Formula & Case & Functional & Remark & In 1s binding energy shift without final-state effects, relative to the In average in the defect-free film [eV] & Defect-induced initial-state shift in the In 1s binding energy of the same atom [eV] \\
\hline
non-crystalline InGaZnO4 & In atom (bonded to 6 O; to 5 O without the defect; 3.93 Å from the defect) at interstitial H (charge -1; as H on metal; nearest metals Ga at 1.6 Å, In at 2.1 Å, In at 2.7 Å, Zn at 3.3 Å and In at 3.4 Å) & r2SCAN meta-GGA & not checked against measurements; a learned potential made the glass; usually not the lowest form at this charge; without the cell's charged background, about 0.2 eV higher per unit of positive charge; with the core hole its sign may differ & -0.20 & 0.02 \\